Within r2SCANh, alpha-manganese molybdate is found to have a largest local moment of 4.15 μ_B, a saturation magnetisation μ_0M_s of 0.00 T and an E(lowest non-FM order) − E(FM) of -8 meV per magnetic atom.
Within r2SCAN+rVV10, CdZnMnTe3 (space group Imm2) is found to have a largest local moment of 4.32 μ_B, a saturation magnetisation μ_0M_s of 0.00 T and an E(lowest non-FM order) − E(FM) of -63 meV per magnetic atom.
Within r2SCAN meta-GGA, Mn3Se2S4 (space group Pbca) is found to have a largest local moment of 4.29 μ_B, a saturation magnetisation μ_0M_s of 0.00 T and an E(lowest non-FM order) − E(FM) of -107 meV per magnetic atom.
Within HSE06 hybrid DFT, Ba13Nb14O42 (space group P-1, triclinic) is found to have a largest local moment of 0.17 μ_B and a saturation magnetisation μ_0M_s of 0.05 T.
Within r2SCAN meta-GGA, FeNiPt6 (space group P4/mmm) is found to have a largest local moment of 3.53 μ_B, a saturation magnetisation μ_0M_s of 0.62 T, an absolute DOS spin polarization at EF of 12 % and an E(lowest non-FM order) − E(FM) of 24 meV per magnetic atom.
When MnTiO3 (R-3) is measured, the ordered moment is 4.55 μB (I, for Mn, neutron diffraction). Within r2SCAN+U, manganese titanate-I is found to have a largest local moment of 4.16 μ_B, a saturation magnetisation μ_0M_s of 0.00 T and an E(lowest non-FM order) − E(FM) of -29 meV per magnetic atom.
Mn4C (space group Pm-3m, cubic) was studied in r2SCAN meta-GGA, where its largest local moment equals 4.33 μ_B, its saturation magnetisation μ_0M_s equals 1.00 T, its absolute DOS spin polarization at EF equals 22 % and its E(lowest non-FM order) − E(FM) equals -228 meV per magnetic atom.
Within r2SCAN meta-GGA, Gd4Te7 (space group P-42m, tetragonal) (remark: the magnetic order is undecided) is found to have a largest local moment of 7.06 μ_B, a saturation magnetisation μ_0M_s of 0.00 T, an absolute DOS spin polarization at EF of 0.00 % and an E(lowest non-FM order) − E(FM) of -2 meV per magnetic atom.
Within r2SCAN+U, Li4Ni3Sn5O16 (space group P1, triclinic) (remark: the magnetic order is undecided) is found to have a largest local moment of 1.67 μ_B, a saturation magnetisation μ_0M_s of 0.15 T and an E(lowest non-FM order) − E(FM) of 1 meV per magnetic atom.
Within r2SCAN meta-GGA, Tm3Mn3Ga2Si (space group P-62m) (remark: 4f moments left out) is found to have a largest local moment of 3.79 μ_B, a saturation magnetisation μ_0M_s of 0.00 T, an absolute DOS spin polarization at EF of 0.00 % and an E(lowest non-FM order) − E(FM) of -144 meV per magnetic atom.
LaMoO3 (space group Pnma, orthorhombic) was studied in HSE06 hybrid DFT, where its largest local moment equals 1.55 μ_B, its saturation magnetisation μ_0M_s equals 0.00 T and its E(lowest non-FM order) − E(FM) equals -168 meV per magnetic atom.
Ba5Y8Mn4O21 (space group I4/m, tetragonal) was studied in r2SCAN meta-GGA, where its largest local moment equals 3.86 μ_B, its saturation magnetisation μ_0M_s equals 0.00 T and its E(lowest non-FM order) − E(FM) equals -8 meV per magnetic atom.